Crystal, Space group, System, Functional, Result
Ag3Al3ScZr2, No. 38, -, GGA-PBEsol, density of states within about 0.2 eV of the Fermi level 0.551 states/eV per atom
C2Hf3S2Zr, No. 187, "ordering with P-6m2 symmetry, 20% of pairs unlike", PET-OMat-S (machine-learned potential), volume 15.1 Å³ per atom